DFT results

Crystal	Case	Functional	Remark	ν at 50% cumulative κL [THz]	Phonon mean free path at 50% cumulative thermal conductivity [nm]
β-SiC	Pd_Si, charge +2, no free-carrier scattering, 1e20 defects/cm³, 300 K, relaxation-time approximation	PBEsol (partly with r²SCAN force constants) + T-matrix and Boltzmann transport	the same calculation in r2SCAN missed its lab check on dopants that give free carriers; the defect's scattering is probably a little low; may not be converged in the phonon mesh; from a small supercell, whose images affect the defect strongly	2.7	500